gallium(III) arsenide (GaAs), S-for-As substitution complexed with a Zn-for-Ga substitution, ground-state configuration in each charge state / DD-r2SCAN / Ω_rel at q = 0: -4.6 Å3 / strain derivative of the formation energy in charge state 0 under tensile biaxial strain in the (001) plane: 25 meV/% / dE_f/dε (uniaxial stress ∥ [110], tensile ε > 0, q = 0): 12 meV/%